compound	space group	system	theory	result
Cu3Ba2O4Br2	Fmmm, No. 69	-	DFT (PBEsol)	density of states within about 0.4 eV of the Fermi energy 0.246 states/eV per atom; spin polarization ratio near the Fermi energy 20.42 %; largest atomic spin magnetic moment 0.383 Bohr magnetons
Al2CaS2Se2	Cccm, No. 66	-	r2SCAN+rVV10	calculated largest energy gap near the Fermi level 3.672 eV; calculated occupied-unoccupied gap 3.672 eV
Y5RuAg4	P4/mmm	(110) surface, 9.9 Å film	HSE12s	density of states within about 0.2 eV of the Fermi energy 0.731 states/eV per atom
Pt2Cu3	P42/m	(110) surface, 8.2 Å film	DFT (PBEsol)	density of states within about 0.2 eV of the Fermi energy 0.632 states/eV per atom